## gas-phase dissociative electron attachment e⁻ + Sn(iPr)(NMe2)3 → Sn(iPr)(NMe2)2⁻ + NMe2
PBE0-D3(BJ)//ωB97X-D3(BJ) results
remark: not checked against measurements
0 K thermochemical threshold energy: 0.45 eV

## gas-phase dissociative ionization e⁻ + InMeI → InMe + I⁺ + 2 e⁻
B2GP-PLYP-D3(BJ)//ωB97X-D3(BJ) results
remark: not checked against measurements
0 K thermochemical threshold energy: 11.96 eV

## dissociative attachment process e + CrOCl → Cl + CrO⁻ in the gas phase
B2GP-PLYP-D3(BJ)//ωB97X-D3(BJ) results
remark: not checked against measurements; spin-contaminated; a ground state's spin is unsure
0 K thermochemical threshold energy: 2.96 eV

## dissociative attachment process e + ClNO2 → Cl + NO2⁻ in the gas phase
B2GP-PLYP-D3(BJ)//ωB97X-D3(BJ) results
remark: not checked against measurements
0 K thermochemical threshold energy: -0.80 eV